Relaxed structures from a DFT study of aniline adsorbed on fluorinated rutile GeO2(110), with 5.6 terminal F and 5.6 bridging F per nm²

They can include metastable forms and reference structures, such as a clean host or a free molecule. Learned potentials proposed many of the starting structures, and made any amorphous part.

A slab (C6F24Ge48H7NO84), relaxed in r2SCAN+rVV10 with the first 78 atoms held:
170
Lattice="10.6193 0 0 3.3333 10.0826 0 0 0 34" pbc="T T F"
F 0.001 0 5
F 2.326 1.68 5
F 4.652 3.361 5
F 6.977 5.042 5
F 9.302 6.722 5
F 11.627 8.402 5
F 6.473 0.841 5.663
F 8.798 2.521 5.663
F 11.123 4.201 5.662
F 2.83 5.882 5.662
F 5.155 7.562 5.662
F 7.481 9.243 5.663
Ge 0 0.001 6.717
Ge 2.326 1.681 6.717
Ge 4.651 3.361 6.717
Ge 6.977 5.042 6.717
Ge 9.302 6.722 6.717
Ge 11.627 8.403 6.717
O 8.725 0.173 6.83
O 4.22 1.508 6.831
O 11.05 1.853 6.83
O 6.546 3.189 6.831
O 2.756 3.534 6.83
O 8.871 4.869 6.831
O 5.082 5.214 6.83
O 11.197 6.55 6.83
O 7.407 6.895 6.83
O 2.903 8.23 6.83
O 9.733 8.575 6.83
O 5.228 9.91 6.83
Ge 5.31 0.001 6.934
Ge 7.635 1.681 6.933
Ge 9.961 3.361 6.933
Ge 1.667 5.042 6.933
Ge 3.992 6.722 6.933
Ge 6.318 8.403 6.933
O 6.473 0.841 8.081
O 8.798 2.521 8.082
O 11.123 4.201 8.081
O 2.829 5.882 8.081
O 5.155 7.562 8.081
O 7.48 9.243 8.081
O 0.001 0 8.687
O 2.326 1.681 8.687
O 4.651 3.361 8.687
O 6.977 5.042 8.687
O 9.302 6.722 8.687
O 11.628 8.402 8.687
Ge 1.163 0.841 9.883
Ge 3.489 2.521 9.883
Ge 5.814 4.201 9.883
Ge 8.139 5.882 9.883
Ge 10.465 7.562 9.883
Ge 12.79 9.243 9.883
O 8.341 0.704 9.957
Ge 6.473 0.841 10.008
O 4.604 0.977 9.957
O 10.666 2.385 9.957
Ge 8.798 2.521 10.009
O 6.93 2.657 9.957
O 2.373 4.065 9.957
Ge 11.123 4.201 10.009
O 9.255 4.338 9.958
O 4.698 5.745 9.957
Ge 2.83 5.882 10.008
O 11.581 6.018 9.957
O 7.023 7.426 9.957
Ge 5.155 7.562 10.008
O 3.287 7.699 9.958
O 9.349 9.106 9.957
Ge 7.481 9.243 10.008
O 5.612 9.379 9.957
O 0 0.001 11.112
O 2.326 1.681 11.112
O 4.651 3.361 11.112
O 6.976 5.042 11.112
O 9.302 6.722 11.112
O 11.627 8.403 11.112
O 6.473 0.84 11.892
O 8.797 2.52 11.891
O 11.124 4.201 11.891
O 2.832 5.882 11.891
O 5.156 7.561 11.892
O 7.481 9.242 11.892
Ge 0.001 0 12.984
O 8.752 0.137 13.05
O 4.194 1.544 13.05
Ge 2.326 1.68 12.984
O 6.52 3.225 13.049
Ge 4.651 3.36 12.984
O 8.845 4.905 13.048
Ge 6.976 5.041 12.982
O 11.172 6.585 13.047
Ge 9.303 6.722 12.981
O 2.878 8.266 13.048
Ge 11.629 8.403 12.982
O 9.76 8.539 13.049
O 5.202 9.947 13.05
Ge 5.311 0 13.115
Ge 7.635 1.68 13.115
O 11.076 1.817 13.05
Ge 9.96 3.36 13.111
O 2.783 3.497 13.05
Ge 1.669 5.043 13.112
O 5.108 5.177 13.051
Ge 3.993 6.723 13.116
O 7.434 6.857 13.05
Ge 6.318 8.402 13.114
O 6.474 0.841 14.323
O 8.797 2.523 14.32
O 11.123 4.203 14.318
O 2.829 5.883 14.322
O 5.155 7.562 14.321
O 7.481 9.242 14.321
O 2.326 1.679 14.925
O 4.652 3.358 14.925
O 6.978 5.037 14.924
O 9.307 6.721 14.917
O 11.631 8.403 14.921
O 3.334 10.081 14.926
Ge 1.165 0.837 16.066
Ge 3.489 2.518 16.066
Ge 5.812 4.2 16.064
Ge 8.141 5.883 16.053
Ge 10.468 7.565 16.06
Ge 12.793 9.242 16.067
O 8.37 0.673 16.195
O 4.58 1.012 16.188
O 10.69 2.347 16.183
O 6.906 2.694 16.194
O 2.398 4.028 16.185
O 9.233 4.375 16.189
O 4.726 5.708 16.185
O 11.555 6.05 16.196
O 7.052 7.388 16.183
O 3.263 7.732 16.193
O 9.376 9.071 16.186
O 5.587 9.412 16.185
Ge 6.473 0.839 16.283
Ge 8.798 2.521 16.275
Ge 11.127 4.198 16.26
Ge 2.832 5.881 16.28
Ge 5.157 7.561 16.28
Ge 7.481 9.242 16.276
F 2.323 1.679 17.35
F 9.301 6.722 17.327
F 11.629 8.409 17.344
F 0.004 0.002 17.353
F 4.65 3.36 17.351
F 6.984 5.043 17.355
F 6.476 0.84 18.014
F 8.802 2.548 18.015
F 11.127 4.165 18.001
F 2.837 5.869 18.011
F 5.166 7.552 18.009
F 7.473 9.246 18.005
H 9.557 4.281 19.514
H 8.026 5.007 19.79
N 9.027 5.055 19.887
H 11.63 5.451 19.984
C 9.627 6.252 20.107
C 11.035 6.344 20.124
H 7.77 7.355 20.221
C 11.638 7.577 20.245
H 12.72 7.641 20.219
C 8.852 7.421 20.265
C 9.472 8.646 20.369
C 10.867 8.739 20.352
H 8.873 9.545 20.422
H 11.344 9.709 20.404

A slab (C6F24Ge48H7NO84), relaxed in r2SCAN+rVV10 with the first 78 atoms held:
170
Lattice="10.6193 0 0 3.3333 10.0826 0 0 0 34" pbc="T T F"
F 0.001 0 5
F 2.326 1.68 5
F 4.652 3.361 5
F 6.977 5.042 5
F 9.302 6.722 5
F 11.627 8.402 5
F 6.473 0.841 5.663
F 8.798 2.521 5.663
F 11.123 4.201 5.662
F 2.83 5.882 5.662
F 5.155 7.562 5.662
F 7.481 9.243 5.663
Ge 0 0.001 6.717
Ge 2.326 1.681 6.717
Ge 4.651 3.361 6.717
Ge 6.977 5.042 6.717
Ge 9.302 6.722 6.717
Ge 11.627 8.403 6.717
O 8.725 0.173 6.83
O 4.22 1.508 6.831
O 11.05 1.853 6.83
O 6.546 3.189 6.831
O 2.756 3.534 6.83
O 8.871 4.869 6.831
O 5.082 5.214 6.83
O 11.197 6.55 6.83
O 7.407 6.895 6.83
O 2.903 8.23 6.83
O 9.733 8.575 6.83
O 5.228 9.91 6.83
Ge 5.31 0.001 6.934
Ge 7.635 1.681 6.933
Ge 9.961 3.361 6.933
Ge 1.667 5.042 6.933
Ge 3.992 6.722 6.933
Ge 6.318 8.403 6.933
O 6.473 0.841 8.081
O 8.798 2.521 8.082
O 11.123 4.201 8.081
O 2.829 5.882 8.081
O 5.155 7.562 8.081
O 7.48 9.243 8.081
O 0.001 0 8.687
O 2.326 1.681 8.687
O 4.651 3.361 8.687
O 6.977 5.042 8.687
O 9.302 6.722 8.687
O 11.628 8.402 8.687
Ge 1.163 0.841 9.883
Ge 3.489 2.521 9.883
Ge 5.814 4.201 9.883
Ge 8.139 5.882 9.883
Ge 10.465 7.562 9.883
Ge 12.79 9.243 9.883
O 8.341 0.704 9.957
Ge 6.473 0.841 10.008
O 4.604 0.977 9.957
O 10.666 2.385 9.957
Ge 8.798 2.521 10.009
O 6.93 2.657 9.957
O 2.373 4.065 9.957
Ge 11.123 4.201 10.009
O 9.255 4.338 9.958
O 4.698 5.745 9.957
Ge 2.83 5.882 10.008
O 11.581 6.018 9.957
O 7.023 7.426 9.957
Ge 5.155 7.562 10.008
O 3.287 7.699 9.958
O 9.349 9.106 9.957
Ge 7.481 9.243 10.008
O 5.612 9.379 9.957
O 0 0.001 11.112
O 2.326 1.681 11.112
O 4.651 3.361 11.112
O 6.976 5.042 11.112
O 9.302 6.722 11.112
O 11.627 8.403 11.112
O 6.472 0.839 11.892
O 8.798 2.52 11.891
O 11.125 4.202 11.891
O 2.83 5.882 11.892
O 5.156 7.562 11.892
O 7.481 9.242 11.892
Ge 0.001 0.001 12.984
O 4.194 1.544 13.049
Ge 2.326 1.681 12.983
O 6.52 3.224 13.047
Ge 4.651 3.361 12.983
O 2.783 3.497 13.05
O 8.845 4.905 13.049
Ge 6.976 5.041 12.982
O 5.108 5.178 13.049
O 11.171 6.586 13.049
Ge 9.303 6.722 12.982
O 2.877 8.267 13.05
Ge 11.628 8.403 12.984
O 5.202 9.947 13.05
Ge 5.31 0 13.116
O 8.751 0.137 13.05
Ge 7.633 1.679 13.112
O 11.077 1.818 13.05
Ge 9.962 3.362 13.111
Ge 1.669 5.043 13.115
Ge 3.993 6.722 13.115
O 7.435 6.858 13.051
Ge 6.319 8.403 13.114
O 9.76 8.539 13.051
O 6.473 0.842 14.323
O 8.797 2.522 14.318
O 11.122 4.204 14.32
O 2.829 5.881 14.323
O 5.156 7.562 14.321
O 7.482 9.242 14.322
O 0.001 0.001 14.925
O 2.328 1.681 14.925
O 4.651 3.359 14.923
O 6.977 5.037 14.919
O 9.306 6.72 14.925
O 11.63 8.402 14.925
Ge 1.166 0.839 16.065
Ge 3.489 2.519 16.067
Ge 5.811 4.201 16.063
Ge 8.138 5.881 16.056
Ge 10.467 7.564 16.064
Ge 12.793 9.242 16.066
O 8.368 0.669 16.186
O 4.581 1.011 16.193
O 10.696 2.352 16.181
O 6.908 2.694 16.197
O 2.395 4.029 16.194
O 9.229 4.371 16.192
O 4.724 5.71 16.187
O 11.553 6.053 16.194
O 7.051 7.388 16.184
O 3.261 7.734 16.186
O 9.377 9.07 16.188
O 5.59 9.415 16.183
Ge 6.473 0.84 16.283
Ge 8.802 2.517 16.26
Ge 11.125 4.202 16.272
Ge 2.831 5.882 16.284
Ge 5.155 7.563 16.275
Ge 7.482 9.241 16.281
F 0.003 0.003 17.349
F 4.644 3.362 17.346
F 6.976 5.044 17.33
F 2.323 1.679 17.352
F 9.3 6.717 17.356
F 11.63 8.404 17.351
F 6.481 0.839 18.013
F 8.836 2.505 18.001
F 11.107 4.204 18.013
F 2.831 5.88 18.014
F 5.151 7.576 18.003
F 7.486 9.231 18.01
H 9.335 4.002 19.498
H 9.257 5.688 19.791
N 8.828 4.782 19.891
H 7.466 2.53 19.971
C 6.87 3.42 20.124
C 7.496 4.686 20.12
H 5.027 2.362 20.214
C 5.501 3.335 20.248
C 6.716 5.847 20.305
H 7.193 6.821 20.279
H 3.646 4.423 20.431
C 4.725 4.492 20.378
C 5.347 5.743 20.417
H 4.747 6.64 20.495

A slab (C6F24Ge48H7NO84), relaxed in r2SCAN+rVV10 with the first 78 atoms held:
170
Lattice="10.6193 0 0 3.3333 10.0826 0 0 0 34" pbc="T T F"
F 0.001 0 5
F 2.326 1.68 5
F 4.652 3.361 5
F 6.977 5.042 5
F 9.302 6.722 5
F 11.627 8.402 5
F 6.473 0.841 5.663
F 8.798 2.521 5.663
F 11.123 4.201 5.662
F 2.83 5.882 5.662
F 5.155 7.562 5.662
F 7.481 9.243 5.663
Ge 0 0.001 6.717
Ge 2.326 1.681 6.717
Ge 4.651 3.361 6.717
Ge 6.977 5.042 6.717
Ge 9.302 6.722 6.717
Ge 11.627 8.403 6.717
O 8.725 0.173 6.83
O 4.22 1.508 6.831
O 11.05 1.853 6.83
O 6.546 3.189 6.831
O 2.756 3.534 6.83
O 8.871 4.869 6.831
O 5.082 5.214 6.83
O 11.197 6.55 6.83
O 7.407 6.895 6.83
O 2.903 8.23 6.83
O 9.733 8.575 6.83
O 5.228 9.91 6.83
Ge 5.31 0.001 6.934
Ge 7.635 1.681 6.933
Ge 9.961 3.361 6.933
Ge 1.667 5.042 6.933
Ge 3.992 6.722 6.933
Ge 6.318 8.403 6.933
O 6.473 0.841 8.081
O 8.798 2.521 8.082
O 11.123 4.201 8.081
O 2.829 5.882 8.081
O 5.155 7.562 8.081
O 7.48 9.243 8.081
O 0.001 0 8.687
O 2.326 1.681 8.687
O 4.651 3.361 8.687
O 6.977 5.042 8.687
O 9.302 6.722 8.687
O 11.628 8.402 8.687
Ge 1.163 0.841 9.883
Ge 3.489 2.521 9.883
Ge 5.814 4.201 9.883
Ge 8.139 5.882 9.883
Ge 10.465 7.562 9.883
Ge 12.79 9.243 9.883
O 8.341 0.704 9.957
Ge 6.473 0.841 10.008
O 4.604 0.977 9.957
O 10.666 2.385 9.957
Ge 8.798 2.521 10.009
O 6.93 2.657 9.957
O 2.373 4.065 9.957
Ge 11.123 4.201 10.009
O 9.255 4.338 9.958
O 4.698 5.745 9.957
Ge 2.83 5.882 10.008
O 11.581 6.018 9.957
O 7.023 7.426 9.957
Ge 5.155 7.562 10.008
O 3.287 7.699 9.958
O 9.349 9.106 9.957
Ge 7.481 9.243 10.008
O 5.612 9.379 9.957
O 0 0.001 11.112
O 2.326 1.681 11.112
O 4.651 3.361 11.112
O 6.976 5.042 11.112
O 9.302 6.722 11.112
O 11.627 8.403 11.112
O 6.472 0.84 11.892
O 8.797 2.52 11.891
O 11.124 4.201 11.891
O 2.831 5.882 11.892
O 5.155 7.561 11.892
O 7.481 9.242 11.892
Ge 0 0 12.983
O 8.751 0.137 13.05
O 4.194 1.544 13.05
Ge 2.326 1.68 12.984
O 6.519 3.224 13.049
Ge 4.651 3.36 12.984
O 8.845 4.904 13.049
Ge 6.976 5.041 12.982
O 11.171 6.585 13.047
Ge 9.303 6.722 12.982
O 2.877 8.266 13.048
Ge 11.628 8.402 12.983
O 9.759 8.539 13.049
O 5.202 9.946 13.05
Ge 5.31 0 13.115
Ge 7.634 1.679 13.115
O 11.076 1.817 13.05
Ge 9.96 3.36 13.111
O 2.782 3.497 13.05
Ge 1.669 5.043 13.112
O 5.108 5.177 13.051
Ge 3.993 6.722 13.116
O 7.434 6.857 13.051
Ge 6.317 8.402 13.114
O 6.473 0.841 14.323
O 8.796 2.523 14.32
O 11.123 4.202 14.318
O 2.828 5.882 14.322
O 5.155 7.561 14.322
O 7.481 9.242 14.32
O 2.325 1.68 14.925
O 4.651 3.359 14.925
O 6.977 5.037 14.925
O 9.306 6.72 14.919
O 11.63 8.402 14.922
O 3.333 10.081 14.925
Ge 1.164 0.837 16.065
Ge 3.488 2.518 16.066
Ge 5.811 4.2 16.065
Ge 8.14 5.883 16.055
Ge 10.466 7.565 16.062
Ge 12.792 9.242 16.067
O 8.368 0.672 16.194
O 4.579 1.012 16.186
O 10.689 2.346 16.181
O 6.905 2.694 16.194
O 2.398 4.028 16.186
O 9.232 4.373 16.191
O 4.724 5.707 16.188
O 11.553 6.05 16.197
O 7.051 7.388 16.184
O 3.262 7.731 16.193
O 9.375 9.071 16.187
O 5.585 9.411 16.183
Ge 6.472 0.839 16.284
Ge 8.798 2.52 16.272
Ge 11.126 4.197 16.26
Ge 2.83 5.881 16.282
Ge 5.156 7.561 16.28
Ge 7.48 9.242 16.275
F 2.322 1.679 17.349
F 9.3 6.723 17.33
F 11.628 8.409 17.346
F 0.003 0.002 17.352
F 4.649 3.36 17.351
F 6.982 5.042 17.356
F 6.474 0.839 18.014
F 8.801 2.539 18.013
F 11.128 4.16 18.001
F 2.829 5.873 18.013
F 5.164 7.553 18.01
F 7.468 9.25 18.003
H 9.552 4.165 19.503
H 7.982 4.785 19.793
N 8.977 4.898 19.893
H 11.549 5.459 19.975
C 9.499 6.128 20.119
C 10.899 6.311 20.124
C 11.421 7.579 20.245
H 12.496 7.713 20.212
H 7.576 7.106 20.269
C 8.652 7.242 20.297
C 9.193 8.505 20.405
C 10.578 8.688 20.369
H 10.991 9.688 20.42
H 8.537 9.362 20.477

A slab (C6F24Ge48H7NO84), relaxed in r2SCAN+rVV10 with the first 78 atoms held:
170
Lattice="10.6193 0 0 3.3333 10.0826 0 0 0 34" pbc="T T F"
F 0.001 0 5
F 2.326 1.68 5
F 4.652 3.361 5
F 6.977 5.042 5
F 9.302 6.722 5
F 11.627 8.402 5
F 6.473 0.841 5.663
F 8.798 2.521 5.663
F 11.123 4.201 5.662
F 2.83 5.882 5.662
F 5.155 7.562 5.662
F 7.481 9.243 5.663
Ge 0 0.001 6.717
Ge 2.326 1.681 6.717
Ge 4.651 3.361 6.717
Ge 6.977 5.042 6.717
Ge 9.302 6.722 6.717
Ge 11.627 8.403 6.717
O 8.725 0.173 6.83
O 4.22 1.508 6.831
O 11.05 1.853 6.83
O 6.546 3.189 6.831
O 2.756 3.534 6.83
O 8.871 4.869 6.831
O 5.082 5.214 6.83
O 11.197 6.55 6.83
O 7.407 6.895 6.83
O 2.903 8.23 6.83
O 9.733 8.575 6.83
O 5.228 9.91 6.83
Ge 5.31 0.001 6.934
Ge 7.635 1.681 6.933
Ge 9.961 3.361 6.933
Ge 1.667 5.042 6.933
Ge 3.992 6.722 6.933
Ge 6.318 8.403 6.933
O 6.473 0.841 8.081
O 8.798 2.521 8.082
O 11.123 4.201 8.081
O 2.829 5.882 8.081
O 5.155 7.562 8.081
O 7.48 9.243 8.081
O 0.001 0 8.687
O 2.326 1.681 8.687
O 4.651 3.361 8.687
O 6.977 5.042 8.687
O 9.302 6.722 8.687
O 11.628 8.402 8.687
Ge 1.163 0.841 9.883
Ge 3.489 2.521 9.883
Ge 5.814 4.201 9.883
Ge 8.139 5.882 9.883
Ge 10.465 7.562 9.883
Ge 12.79 9.243 9.883
O 8.341 0.704 9.957
Ge 6.473 0.841 10.008
O 4.604 0.977 9.957
O 10.666 2.385 9.957
Ge 8.798 2.521 10.009
O 6.93 2.657 9.957
O 2.373 4.065 9.957
Ge 11.123 4.201 10.009
O 9.255 4.338 9.958
O 4.698 5.745 9.957
Ge 2.83 5.882 10.008
O 11.581 6.018 9.957
O 7.023 7.426 9.957
Ge 5.155 7.562 10.008
O 3.287 7.699 9.958
O 9.349 9.106 9.957
Ge 7.481 9.243 10.008
O 5.612 9.379 9.957
O 0 0.001 11.112
O 2.326 1.681 11.112
O 4.651 3.361 11.112
O 6.976 5.042 11.112
O 9.302 6.722 11.112
O 11.627 8.403 11.112
O 6.473 0.84 11.892
O 8.799 2.52 11.892
O 11.123 4.2 11.892
O 2.83 5.881 11.891
O 5.156 7.563 11.891
O 7.481 9.243 11.892
Ge 0.001 0.001 12.982
O 4.194 1.544 13.05
Ge 2.326 1.681 12.984
O 6.52 3.225 13.05
Ge 4.652 3.361 12.984
O 8.845 4.904 13.048
Ge 6.977 5.041 12.984
O 11.17 6.585 13.047
Ge 9.302 6.721 12.983
O 7.433 6.858 13.049
O 2.877 8.266 13.048
Ge 11.627 8.402 12.982
O 9.759 8.538 13.049
O 5.202 9.947 13.049
Ge 5.31 0 13.115
O 8.752 0.136 13.05
Ge 7.636 1.681 13.115
O 11.077 1.817 13.051
Ge 9.96 3.361 13.117
O 2.783 3.498 13.05
Ge 1.665 5.04 13.112
O 5.108 5.178 13.05
Ge 3.994 6.723 13.11
Ge 6.319 8.403 13.115
O 6.473 0.84 14.321
O 8.799 2.521 14.322
O 11.123 4.203 14.322
O 2.829 5.883 14.318
O 5.154 7.564 14.32
O 7.48 9.242 14.323
O 2.328 1.68 14.925
O 4.652 3.362 14.925
O 6.978 5.041 14.926
O 9.301 6.719 14.922
O 11.627 8.398 14.918
O 3.337 10.081 14.925
Ge 1.165 0.842 16.065
Ge 3.491 2.52 16.067
Ge 5.816 4.199 16.066
Ge 8.139 5.88 16.067
Ge 10.461 7.561 16.061
Ge 12.788 9.242 16.054
O 8.368 0.666 16.184
O 4.578 1.012 16.188
O 10.694 2.347 16.186
O 6.907 2.692 16.184
O 2.4 4.03 16.186
O 9.231 4.371 16.193
O 4.726 5.712 16.182
O 11.558 6.053 16.196
O 7.044 7.39 16.195
O 3.259 7.732 16.189
O 9.374 9.071 16.187
O 5.584 9.414 16.194
Ge 6.473 0.841 16.276
Ge 8.799 2.519 16.28
Ge 11.124 4.2 16.281
Ge 2.832 5.878 16.26
Ge 5.155 7.563 16.274
Ge 7.481 9.242 16.284
F 4.654 3.364 17.35
F 9.295 6.723 17.345
F 11.628 8.404 17.328
F 2.327 1.682 17.351
F 6.973 5.039 17.352
F 13.949 10.077 17.355
F 6.471 0.851 18.005
F 8.804 2.508 18.01
F 11.133 4.194 18.012
F 2.864 5.869 18.001
F 5.13 7.568 18.015
F 7.48 9.241 18.014
H 3.288 7.396 19.514
H 3.103 9.079 19.79
N 2.731 8.149 19.892
H 12.126 5.819 19.994
C 11.476 6.672 20.133
C 12.024 7.973 20.114
H 8.256 0.006 20.231
H 9.7 5.505 20.228
C 10.114 6.506 20.253
C 11.173 9.088 20.274
H 8.195 7.482 20.411
C 9.268 7.615 20.36
C 9.812 8.903 20.378
H 9.159 9.763 20.433

A slab (C6F24Ge48H7NO84), relaxed in r2SCAN+rVV10 with the first 78 atoms held:
170
Lattice="10.6193 0 0 3.3333 10.0826 0 0 0 34" pbc="T T F"
F 0.001 0 5
F 2.326 1.68 5
F 4.652 3.361 5
F 6.977 5.042 5
F 9.302 6.722 5
F 11.627 8.402 5
F 6.473 0.841 5.663
F 8.798 2.521 5.663
F 11.123 4.201 5.662
F 2.83 5.882 5.662
F 5.155 7.562 5.662
F 7.481 9.243 5.663
Ge 0 0.001 6.717
Ge 2.326 1.681 6.717
Ge 4.651 3.361 6.717
Ge 6.977 5.042 6.717
Ge 9.302 6.722 6.717
Ge 11.627 8.403 6.717
O 8.725 0.173 6.83
O 4.22 1.508 6.831
O 11.05 1.853 6.83
O 6.546 3.189 6.831
O 2.756 3.534 6.83
O 8.871 4.869 6.831
O 5.082 5.214 6.83
O 11.197 6.55 6.83
O 7.407 6.895 6.83
O 2.903 8.23 6.83
O 9.733 8.575 6.83
O 5.228 9.91 6.83
Ge 5.31 0.001 6.934
Ge 7.635 1.681 6.933
Ge 9.961 3.361 6.933
Ge 1.667 5.042 6.933
Ge 3.992 6.722 6.933
Ge 6.318 8.403 6.933
O 6.473 0.841 8.081
O 8.798 2.521 8.082
O 11.123 4.201 8.081
O 2.829 5.882 8.081
O 5.155 7.562 8.081
O 7.48 9.243 8.081
O 0.001 0 8.687
O 2.326 1.681 8.687
O 4.651 3.361 8.687
O 6.977 5.042 8.687
O 9.302 6.722 8.687
O 11.628 8.402 8.687
Ge 1.163 0.841 9.883
Ge 3.489 2.521 9.883
Ge 5.814 4.201 9.883
Ge 8.139 5.882 9.883
Ge 10.465 7.562 9.883
Ge 12.79 9.243 9.883
O 8.341 0.704 9.957
Ge 6.473 0.841 10.008
O 4.604 0.977 9.957
O 10.666 2.385 9.957
Ge 8.798 2.521 10.009
O 6.93 2.657 9.957
O 2.373 4.065 9.957
Ge 11.123 4.201 10.009
O 9.255 4.338 9.958
O 4.698 5.745 9.957
Ge 2.83 5.882 10.008
O 11.581 6.018 9.957
O 7.023 7.426 9.957
Ge 5.155 7.562 10.008
O 3.287 7.699 9.958
O 9.349 9.106 9.957
Ge 7.481 9.243 10.008
O 5.612 9.379 9.957
O 0 0.001 11.112
O 2.326 1.681 11.112
O 4.651 3.361 11.112
O 6.976 5.042 11.112
O 9.302 6.722 11.112
O 11.627 8.403 11.112
O 6.473 0.84 11.893
O 8.799 2.52 11.894
O 11.123 4.2 11.893
O 2.83 5.881 11.892
O 5.156 7.563 11.892
O 7.481 9.243 11.893
Ge 0.001 0.001 12.981
Ge 2.326 1.681 12.983
Ge 4.652 3.361 12.983
Ge 6.977 5.041 12.983
O 11.171 6.585 13.049
Ge 9.302 6.721 12.982
Ge 11.627 8.402 12.981
Ge 5.31 0 13.116
O 8.752 0.136 13.053
O 4.194 1.544 13.052
Ge 7.636 1.681 13.115
O 11.077 1.817 13.054
O 6.52 3.225 13.052
Ge 9.96 3.361 13.118
O 2.783 3.498 13.053
O 8.845 4.905 13.051
Ge 12.284 5.04 13.112
O 5.108 5.178 13.052
Ge 3.994 6.723 13.11
O 7.433 6.858 13.052
O 2.877 8.266 13.051
Ge 6.319 8.403 13.115
O 9.759 8.538 13.052
O 5.202 9.947 13.051
O 6.473 0.84 14.323
O 8.799 2.521 14.325
O 11.123 4.204 14.326
O 2.829 5.883 14.32
O 5.153 7.564 14.322
O 7.48 9.242 14.325
O 2.328 1.68 14.928
O 4.652 3.361 14.928
O 6.978 5.041 14.927
O 9.302 6.718 14.925
O 11.628 8.397 14.921
O 3.338 10.081 14.928
Ge 1.166 0.843 16.066
Ge 3.492 2.519 16.068
Ge 5.817 4.198 16.067
Ge 8.139 5.879 16.067
Ge 10.462 7.561 16.062
Ge 12.788 9.243 16.056
O 8.369 0.666 16.188
O 4.578 1.011 16.191
O 10.695 2.348 16.194
O 6.907 2.692 16.189
O 2.399 4.029 16.191
O 9.231 4.371 16.198
O 4.727 5.712 16.186
O 11.56 6.055 16.203
O 7.046 7.389 16.197
O 3.26 7.731 16.201
O 9.374 9.069 16.191
O 5.585 9.413 16.2
Ge 6.473 0.841 16.275
Ge 8.799 2.519 16.283
Ge 11.124 4.201 16.284
Ge 2.833 5.877 16.257
Ge 5.157 7.562 16.27
Ge 7.482 9.242 16.284
F 9.296 6.721 17.35
F 11.625 8.406 17.337
F 2.327 1.681 17.356
F 4.653 3.363 17.354
F 6.974 5.04 17.356
F 3.332 10.078 17.362
F 6.47 0.85 18.005
F 8.804 2.508 18.014
F 11.13 4.206 18.018
F 2.866 5.859 18.005
F 5.141 7.562 18.015
F 7.482 9.239 18.017
H 3.378 7.279 19.431
H 3.424 8.962 19.745
N 2.933 8.089 19.842
H 12.047 5.932 19.903
C 11.515 6.856 20.089
C 12.227 8.08 20.096
H 9.606 5.929 20.202
C 10.149 6.865 20.245
H 8.744 0.148 20.298
C 11.533 9.292 20.319
C 9.459 8.072 20.415
H 8.379 8.076 20.489
C 10.165 9.279 20.462
H 6.297 0.13 20.568
